Al5Mo (No. 155) was studied in PBEsol, where its calculated band-gap energy equals 0.0 eV. Sn2AgYS4 (No. 10) was studied in M11, where its calculated band-gap energy equals 5.4 eV. BeCd7S6Se2 (No. 156) was studied in HSE06, where its calculated band-gap energy equals 1.7 eV. Within PBEsol, Nb6NiAu (Pm-3) is found to have a calculated band-gap energy of 0.0 eV. Pt6MnMg5 (No. 71) was studied in HSE12 (remark: not the ground state), where its calculated band-gap energy equals 0.0 eV. Within HSE06, GaNi2Ti (No. 123) (+1.6% biaxial strain parallel to (001)) is found to have a calculated band-gap energy of 0.0 eV. Within PBEsol, Cu3Au5 (No. 107) (at a pressure of 4 GPa) is found to have a calculated band-gap energy of 0.0 eV. Within SCAN, Cr2CuS4 (No. 12) (remark: not the ground state) is found to have a calculated band-gap energy of 0.0 eV. In experiments on Cr2CuS4 (spinel, Fd-3m), the band gap is 0 eV (metallic, no gap). Within HISS, C2H9N5O7 (No. 2) is found to have a calculated band-gap energy of 3.4 eV. Ge5C7 (No. 8) (-1.2% biaxial strain parallel to (001)) was studied in r2SCAN, where its calculated band-gap energy equals 0.0 eV. Within LDA, Hg2PbS2Se (No. 5) (in the CdHg2S2Se lattice) is found to have a calculated band-gap energy of 0.7 eV. Ti5Ni2RhRu2 (No. 166) was studied in r2SCAN-L, where its calculated band-gap energy equals 0.0 eV. Within PBE0-1/3, CuLiPb2S2F2 (No. 115) (-2.4% biaxial strain parallel to (001)) is found to have a calculated band-gap energy of 3.3 eV. Within GFN1-xTB (tight binding), Ge8SiC7 (No. 156) ((0001) plane strained biaxially by +1.6%, remaining dimensions unchanged) (remark: doubtful: it relaxed to a cell whose proportions differ from the given one's by over 8%) is found to have a calculated band-gap energy of 0.0 eV. ZnRh3Ca2 (No. 166) (uniaxially strained by -1% along [0001]) was studied in PBEsol, where its calculated band-gap energy equals 0.0 eV. Within HSE06+D3(BJ), GeS (Imma) is found to have a calculated band-gap energy of 0.8 eV. Experiment gives GeS (Pnma) a band gap of 1.8 eV (300 K).